DFT results

HSE06 (partly with r2SCAN force constants) + T-matrix and Boltzmann transport predicts that a vacancy on O's site in ZnInGaO<sub>4</sub> (indium gallium zinc oxide) in R3m (ordered model, O site with 1 Zn and 3 In neighbors, q = +2, defect density 1e20 cm⁻³, without phonon-carrier scattering) (remark: the same calculation in r2SCAN missed its lab check on dopants that give free carriers; the defect's scattering is probably a little low; the real, disordered material conducts heat much less well; a lower structure may have been missed; this charge state may not be the stable one) has a mean phonon-defect scattering rate (2 THz) of 9.3 ns⁻¹.
PBEsol (partly with r2SCAN force constants) + T-matrix and Boltzmann transport predicts that Co on Si's site in zinc-blende GeSi in F-43m (ordered model, neutral, 1 unpaired electron, 1e20 defects/cm³) (remark: the same calculation in r2SCAN missed its lab check; leaves out scattering by the defect's spin or reorientation; rough, as its electronic state depends on the k-points; the real, disordered material conducts heat much less well) has a mean phonon-defect scattering rate (0.5 THz) of 0.22 ns⁻¹, a mean phonon-defect scattering rate (1 THz) of 6.0 ns⁻¹, a mean phonon-defect scattering rate (1.5 THz) of 150 ns⁻¹, a mean phonon-defect scattering rate (2 THz) of 120 ns⁻¹, a mean phonon-defect scattering rate (3 THz) of 87 ns⁻¹ and a mean phonon-defect scattering rate (4 THz) of 87 ns⁻¹.
r2SCAN + T-matrix and Boltzmann transport gives a nickel-on-indium substitution (Ni<sub>In</sub>) in bixbyite indium oxide (site In (S<sub>6</sub>), q = -1, 2 unpaired electrons, free-carrier scattering off, N<sub>def</sub> = 1×10²⁰/cm³) (remark: this method missed its lab check on dopants that give free carriers; the defect's scattering is probably a little low; leaves out scattering by the defect's spin or reorientation) a mean phonon-defect scattering rate (0.5 THz) of 0.0072 ns⁻¹, a mean phonon-defect scattering rate (1 THz) of 0.11 ns⁻¹, a mean phonon-defect scattering rate (1.5 THz) of 0.59 ns⁻¹, a mean phonon-defect scattering rate (2 THz) of 2.0 ns⁻¹, a mean phonon-defect scattering rate (3 THz) of 22 ns⁻¹ and a mean phonon-defect scattering rate (4 THz) of 34 ns⁻¹.
HSE06 (partly with r2SCAN force constants) + T-matrix and Boltzmann transport predicts that a selenium-on-oxygen substitution (Se<sub>O</sub>) in tetragonal rutile tin dioxide (1 x 10^20 uncharged defects per cm³, selenium relaxed away from the ideal site) (remark: the same calculation in r2SCAN missed its lab check) has a mean phonon-defect scattering rate (1.5 THz) of 1.8 ns⁻¹, a mean phonon-defect scattering rate (2 THz) of 9.4 ns⁻¹, a mean phonon-defect scattering rate (3 THz) of 92 ns⁻¹, a mean phonon-defect scattering rate (4 THz) of 70 ns⁻¹, a mean phonon-defect scattering rate (6 THz) of 71 ns⁻¹ and a mean phonon-defect scattering rate (8 THz) of 110 ns⁻¹.
PBEsol (partly with r2SCAN force constants) + T-matrix and Boltzmann transport predicts that a phosphorus-on-oxygen substitution (P<sub>O</sub>) in corundum-type gallium oxide (charge state +5, off-site P (interstitial–vacancy-like), free-carrier scattering neglected, defect concentration 1×10²⁰ cm⁻³) (remark: the same calculation in r2SCAN missed its lab check on dopants that give free carriers; the defect's scattering is probably a little low) has a mean phonon-defect scattering rate (1.5 THz) of 31 ns⁻¹, a mean phonon-defect scattering rate (2 THz) of 150 ns⁻¹, a mean phonon-defect scattering rate (3 THz) of 340 ns⁻¹, a mean phonon-defect scattering rate (4 THz) of 230 ns⁻¹, a mean phonon-defect scattering rate (6 THz) of 250 ns⁻¹ and a mean phonon-defect scattering rate (8 THz) of 260 ns⁻¹.